Formula  Space group  System  Functional  Average nearest-neighbor distance [angstrom]  Film thickness (nucleus to nucleus) [angstrom]  Separation of the closest pair of atoms [angstrom]
Y3Rh2Ag  P4/mmm  (110) surface, 9.6 Å film  DFT (r2SCAN)  2.860  7.415  2.722